HISS run on TiGaF6 (space group R-3, rhombohedral), Cu_i⁰ center, 32-atom simulation cell finished: net μ_spin per cell = 3 μ_B, largest atomic spin magnetic moment = 0.793 μ_B
PBEsol run on In8P3As5 (space group R3m), neutral P vacancy (site 1 of 3), 48-atom cell (remark: doubtful) finished: net μ_spin per cell = 0.332 μ_B, largest atomic spin magnetic moment = 0.026 μ_B
r2SCAN run on SbSeO, S_Sb center in a sheet, 1 out of 10 finished: net μ_spin per cell = 1 μ_B, largest atomic spin magnetic moment = 0.316 μ_B
r2SCAN+D3(BJ) run on P2S7 (space group P-1, triclinic), Cl_S center (site 3 of 7), 1 out of 28 finished: net μ_spin per cell = 1 μ_B, largest atomic spin magnetic moment = 0.354 μ_B
LDA run on Na2LiScCl6 (space group R3), neutral Na vacancy (site 2 of 2), 40-atom cell (remark: doubtful: the moment doesn't fit the electron count, so bands are partly filled on this k-mesh) finished: net μ_spin per cell = 0.749 μ_B, largest atomic spin magnetic moment = 0.055 μ_B
r2SCAN run on cubic antiperovskite Ba3SnO, Cl_O center, 1 out of 8 (remark: doubtful) finished: net μ_spin per cell = 0.003 μ_B, largest atomic spin magnetic moment = 0.000 μ_B
HSE06 run on BaOsFeO6 (space group P312), neutral Ar interstitial, 27-atom cell (remark: doubtful: the run may have ended in a false, metastable or unconverged electronic or spin state) finished: net μ_spin per cell = 2 μ_B, largest atomic spin magnetic moment = 1.081 μ_B
PBEsol run on Ca3Gd4O9 (space group R3, rhombohedral), Sr_Ca center (site 3 of 3), 1 out of 6 finished: net μ_spin per cell = 56 μ_B, largest atomic spin magnetic moment = 6.838 μ_B
PBEsol run on KCr5Se8 (space group C2/m, monoclinic), V_Cr⁰ center (site 3 of 3), 28-atom simulation cell (remark: doubtful: it relaxed to a cell whose proportions differ from the given one's by over 8%) finished: net μ_spin per cell = 24 μ_B, largest atomic spin magnetic moment = 2.824 μ_B
PBEsol run on MgZn3S4 (space group P3m1), Cl substituting for S (site 7 of 8), 1 in 24 (remark: doubtful) finished: net μ_spin per cell = 0.365 μ_B, largest atomic spin magnetic moment = 0.010 μ_B
PBEsol run on YScInN3 (space group P4/nmm, tetragonal), V_N⁰ center (next to 1 In and 5 Y), 48-atom simulation cell (remark: doubtful) finished: net μ_spin per cell = 0.333 μ_B, largest atomic spin magnetic moment = 0.023 μ_B
r2SCAN run on Li3H3N2 (space group Pm), S substituting for N (4-fold site), 1 in 8 (remark: doubtful) finished: net μ_spin per cell = 0.969 μ_B
r2SCAN run on c-BN, Fe_B center, 1 out of 27 finished: net μ_spin per cell = 5 μ_B, largest atomic spin magnetic moment = 3.430 μ_B
LDA run on VCl3 (space group P-31m), neutral V vacancy, 24-atom cell finished: net μ_spin per cell = 7 μ_B, largest atomic spin magnetic moment = 1.825 μ_B
vdW-DF-cx run on orthorhombic perovskite LaScO3, P_O center (5-fold site), 8.33% P doping finished: net μ_spin per cell = 1 μ_B, largest atomic spin magnetic moment = 0.500 μ_B
HSE12s run on Ge2Si (space group P31m), Mn substituting for Si, 1 in 12 (remark: doubtful) finished: net μ_spin per cell = 3 μ_B
PBEsol run on CaMgSc4O8 (space group R3m, rhombohedral), Cd_Sc center (4-fold site), 1 out of 16 finished: net μ_spin per cell = 0.998 μ_B, largest atomic spin magnetic moment = 0.108 μ_B
WC run on PbP2O6 (space group P21/c, monoclinic), V_P⁰ center (site 1 of 4), 72-atom simulation cell finished: net μ_spin per cell = 1 μ_B, largest atomic spin magnetic moment = 0.306 μ_B
r2SCAN run on Ruddlesden-Popper Ba2ZrO4 (space group I4/mmm), Lu substituting for Ba, 1 in 10 (remark: doubtful) finished: net μ_spin per cell = 0.111 μ_B, largest atomic spin magnetic moment = 0.010 μ_B
PBEsol+U run on α-UO3 (space group P-3m1, trigonal), H_i⁰ center, 36-atom simulation cell finished: net μ_spin per cell = 1 μ_B, largest atomic spin magnetic moment = 0.632 μ_B
r2SCAN run on Ga2S2Se (space group I41md, tetragonal), Sn_Ga center, 1 out of 12 finished: net μ_spin per cell = 1 μ_B, largest atomic spin magnetic moment = 0.222 μ_B
LDA run on In2Al2AsSb3 (space group Cm, monoclinic), Te_As center (next to 3 Al and 1 In), 1 out of 6 (remark: doubtful) finished: net μ_spin per cell = 0.086 μ_B, largest atomic spin magnetic moment = 0.003 μ_B
RS-DDH run on Cs4Cl3Br (space group Pm-3m, cubic), S_Br center, 1 out of 4 finished: net μ_spin per cell = 1 μ_B, largest atomic spin magnetic moment = 0.508 μ_B
r2SCAN run on InTaO4 (space group C2/m, monoclinic), Hf_Ta center, 1 out of 6 finished: net μ_spin per cell = 1 μ_B, largest atomic spin magnetic moment = 0.720 μ_B
r2SCAN run on CaNi4O8 (space group R-3m, rhombohedral), S_O center (site 1 of 2), 1 out of 16 finished: net μ_spin per cell = 3.962 μ_B, largest atomic spin magnetic moment = 1.689 μ_B
r2SCAN+D4 run on Ag2HgBr4 (space group I-42m), neutral Br-on-Hg antisite, 35-atom cell finished: net μ_spin per cell = 0.977 μ_B, largest atomic spin magnetic moment = 0.089 μ_B
r2SCAN+D4 run on Ag3TeSe3Br (space group R3m, rhombohedral), P_Se center, 1 out of 12 finished: net μ_spin per cell = 1 μ_B, largest atomic spin magnetic moment = 0.307 μ_B
r2SCAN run on MgCd4ZnTe6 (space group P3m1, trigonal), Sb_Te center (site 5 of 6), 16.7% Sb doping (remark: doubtful) finished: net μ_spin per cell = 0.306 μ_B, largest atomic spin magnetic moment = 0.148 μ_B
LDA run on RbScTe2 (space group P63/mmc), neutral Sc vacancy, 32-atom cell (remark: doubtful) finished: net μ_spin per cell = 0.970 μ_B
r2SCAN+D4 run on Mg2Cd4ZnSe7 (space group R3m), neutral Mg vacancy (site 2 of 2), 42-atom cell (remark: doubtful: the moment doesn't fit the electron count, so bands are partly filled on this k-mesh) finished: net μ_spin per cell = 1.75 μ_B, largest atomic spin magnetic moment = 0.287 μ_B
rVV10 run on SnCl2 (space group C2/m, monoclinic), V_Cl⁰ center (site 1 of 3), 27-atom simulation cell finished: net μ_spin per cell = 0.993 μ_B, largest atomic spin magnetic moment = 0.161 μ_B
HSE06 run on In2Al3P3Sb2 (space group R3m, rhombohedral), Mg_In center (next to 1 P and 3 Sb), 1 out of 8 (remark: doubtful) finished: net μ_spin per cell = 0.000 μ_B, largest atomic spin magnetic moment = 0.000 μ_B